Computed values

Calculations on Hf-site Y next to interstitial Cu in m-HfO₂ (charge -1, spin 1/2, about C1 symmetry, nucleus: Cu with 3 O at 1.94 to 2.19 Å and 4 Hf at 2.57 to 2.75 Å, part of the defect and with the most spin) with PBEsol on HSE06 geometries (remark: transition-metal guests' couplings missed their lab check; this charge is never the stable one) yield an isotropic ⁶³Cu hyperfine coupling a of 1955 MHz and an axial ⁶³Cu hyperfine coupling b (A∥ = a + 2b) of 34.0 MHz. With ωB97M-V/C-PCM//B3LYP-D4, we obtain for the splitting of TaO(OH)₂-OTaO(OH)₂ (model cluster for Ta₂O₅) at its Ta–O bond by the HF₂⁻ anion together with the NH₄⁺ cation in aqueous medium (3 additional H2O treated explicitly, pre-associated etchant at 1 mol dm⁻³, initial addition of the new group to the metal as an alternative to the lowest route found) (remark: this method missed its lab check; the vibrations don't confirm a saddle; the metal has fewer neighbors than in many solids, so may react far more easily than its film; the metal may hold too few waters; ωB97M-V's barriers on metals are below measured ones; forms with a further bridge, which can be much lower, were left out) a Gibbs energy barrier at 25 °C (largest rise from the reactants or any minimum reached first) of 86.4 kJ/mol. With DFT (PBEsol), we obtain for a single Al adatom on single-layer WS₂ with its in-plane lattice constant expanded by 1.5% in both directions (remark: the same calculation in r2SCAN+rVV10 missed its lab check on metal adatoms) an adsorption energy from the free atom (negative if bound) of -1.316 eV. Calculations on InAlP2 (P-4m2) with C on 6.25% of the P sites (1.4×10²¹ cm⁻³) (ordered alloy, periodic array of neutral dopants, at the undoped r2SCAN lattice, no spin-orbit coupling) with HSE06 on r2SCAN geometries (remark: not checked against measurements) yield a shift on doping of the lowest level into which the conduction band edge splits of 0.004 eV, a spectral weight of the lowest level into which the conduction band edge splits of 72 %, a shift on doping of the second-lowest level into which the conduction band edge splits of 0.205 eV, a spectral weight of the second-lowest level into which the conduction band edge splits of 17 %, a shift on doping of the third-lowest level into which the conduction band edge splits of 0.478 eV and a spectral weight of the third-lowest level into which the conduction band edge splits of 10 %. With LAK on r2SCAN geometries, we obtain for a Zn atom (bonded to 4 O; 3.61 Å from the defect) (the higher in coupling of 2 such) at an O vacancy holding two H (charge 0; as two H on metals; the missing O was bonded to 2 Ga and 1 Zn; nearest metals Zn at 1.7 Å, Ga at 2.3 Å, Ga at 2.3 Å, Zn at 3.4 Å and Ga at 3.4 Å) in amorphous Ga-Zn oxide (Ga:Zn = 1:2) (remark: such values missed their lab check; a learned potential made the glass) a quadrupole coupling C_Q of ⁶⁷Zn of 27.4 MHz. Calculations on interstitial fluorine at the coincidence interface of Al₃Sc(111) and wurtzite AlN(0001̄) with N termination (1.16 nm² of interface per solute atom, surface cell ratio 4:13, relative rotation 13.9°, residual AlN strain 3.2% / 3.2%) with RPBE (remark: the same calculation in r2SCAN missed its lab check; an idealized interface, with no sites tried inside the AlN; the conductor would break within itself first; the fracture surfaces are metastable) yield a Rice-Wang change in the work of separation per solute atom (negative if embrittling) (solute on the Al3Sc fracture surface) of -1.08 eV. Calculations on Cl on O's site in amorphous In-Ga-Zn oxide (In:Ga:Zn = 2:1:1) (at an O site originally bonded to Ga at 1.86 Å, Ga at 1.88 Å, Zn at 2.10 Å, In at 2.14 Å) with DD-PBE0 (remark: a learned potential made the glass; not checked against measurements; one site in one model) yield a Fermi level, counted upwards from the conduction band minimum, at which the ion takes two electrons and parts into a neutral O vacancy and a distant ion (charge +1) of -0.25 eV. With HSE06-D3(BJ)//r2SCAN+rVV10, we obtain for the reaction Sn* + 4 F* + CF3COOH(g) → Sn vacancy + SnF3(CF3COO)(g) + HF(g) at a top Sn atom (originally bonded to 5 O and 1 F) on fluorinated rutile SnO2(110), with 9.3 F per nm² (1.29 nm² cell) (remark: r2SCAN+rVV10 missed its lab check on which materials etch; sensitive to the slab's thickness) an overall reaction energy per atom removed of 5.72 eV. With r2SCAN + T-matrix and Boltzmann transport, we obtain for interstitial N in wurtzite BeO [P6₃mc] (defects of charge -1 at 1×10²⁰ cm⁻³, no scattering by free electrons or holes, mean over crystal directions) (remark: this method missed its lab check on dopants that give free carriers; the defect's scattering is probably a little low) a lattice thermal conductivity at 300 K (free paths limited by boundaries to 20 nm) of 40.6 W/(m K), a lattice thermal conductivity at 300 K (free paths limited by boundaries to 100 nm) of 80.6 W/(m K) and a lattice thermal conductivity at 300 K (free paths limited by boundaries to 1000 nm) of 123 W/(m K). With binary-encounter-Bethe (BEB) theory on Hartree-Fock orbitals with an ωB97M-V threshold, we obtain for gaseous As(NH2)(OtBu)2 (name: aminobis(tert-butoxy)arsine) (remark: not checked against measurements) a total electron-impact ionization cross section at 10 eV of 0.202 Å², a total electron-impact ionization cross section at 12 eV of 0.635 Å², a total electron-impact ionization cross section at 15 eV of 2.60 Å², a total electron-impact ionization cross section at 20 eV of 8.63 Å², a total electron-impact ionization cross section at 30 eV of 18.3 Å² and a total electron-impact ionization cross section at 50 eV of 26.8 Å². With ωB97X-D3(BJ), we obtain for the gas-phase formation of Rh(CH₃S)(CO)₂ and HCl from RhCl(CO)₂ and CH₃SH by protonolysis a Rh-Cl distance (reacting bond in the first reactant) of 2.24 Å, a Rh-Cl Mayer bond order (reacting bond in the first reactant) of 0.84, a Hirshfeld charge on the Rh in the first reactant of 0.27 e, a H-S distance (reacting bond in the second reactant) of 1.34 Å and a H-S Mayer bond order (reacting bond in the second reactant) of 0.98. With RPBE, we obtain for a trivalent silicon defect bonded to two Si atoms and one O atom near the interface of Al-doped HfO₂/SiO₂ on Si(001) (0.4 Å into the Si from interface 4, the lower (001) face of Si against SiO2, total charge 0, reaction: Si• + H2 → Si-H + H) (remark: one path at one site in one model; the released atom ends up bonded, not free; an end point may not be fully relaxed; the path dips below its start; the reactants have a lower arrangement; the same calculation in HSE06 missed its lab check) a reaction energy (final less initial state) of -0.08 eV. With r2SCAN meta-GGA, we obtain for an O atom (bonded to 1 In and 2 Ga; to 1 In and 3 Ga without the defect; 2.70 Å from the defect) at an O vacancy holding two H (charge 0; as two H on metals; the missing O was bonded to 3 Ga; nearest metals Ga at 2.0 Å, Ga at 2.1 Å, Ga at 2.5 Å, Ga at 3.4 Å and In at 3.5 Å) in a-In-Ga-O (cation ratio In:Ga = 1:5) (remark: such values missed their lab check; a learned potential made the glass) a quadrupole coupling C_Q of ¹⁷O of 6.07 MHz and a field-gradient asymmetry η of 0.34. Calculations on Sbᵢ migration in titanium silicide (TiSi₂) [Cmcm] (setting with a shortest and b longest) with optB86b-vdW on r2SCAN geometries (remark: not checked against measurements) yield a migration barrier (along [001]) of 2.35 eV, a migration barrier (within the (010) plane) of 2.47 eV, a upper bound on the migration barrier (in all three dimensions) of 3.74 eV and a solution energy at the highest saddle (against bulk Sb) of 8.40 eV. Calculations on B at the coincidence interface of Cu(111) with Ta-terminated trigonal Ta2N(0001) (substituting for Cu 0.6 Å from the interface plane, one solute atom per 0.72 nm², matched at 13:9 surface cells, rotated by 13.9°, Ta2N strained by -1.2% and -1.2%) with r2SCAN meta-GGA (remark: not checked against measurements; an idealized interface, with no sites tried inside the Ta2N) yield a segregation energy from an interstitial site in bulk Cu (negative if bound) of -1.16 eV. With B3LYP-D4/C-PCM with no outer waters, we obtain for [Sn(C₅H₇O₂)(OH)(H₂O)]⁰(aq) (distorted seesaw, singlet, ligand bound by 2 carbonyl O; ligand, in any protonation state: acetylacetonate) a shortest bond length from Sn to the ligand's carbonyl O of 2.226 Å, a longest bond length from Sn to the ligand's carbonyl O of 2.242 Å, a bond length from Sn to hydroxide of 2.092 Å and a bond length from Sn to water of 2.823 Å.